DFT results

| Crystal | Case | Method | Remark | Energy of formation from the perovskites, 0.75 SrTiO<sub>3</sub> + 0.25 BaTiO<sub>3</sub> [meV per formula unit] |
|---|---|---|---|---|
| (111)-stacked superlattice of perovskite-structured SrTiO<sub>3</sub> and BaTiO<sub>3</sub> | alternating 3 and 1 cation planes, zero stress | r²SCAN+rVV10 | not checked against measurements | 26.7 |
| perovskite SrTiO<sub>3</sub> with 2 Sr replaced by Ba in a supercell of 8 formula units | 1 SQS cell, stress = 0 | LDA | not checked against measurements | 14.8 |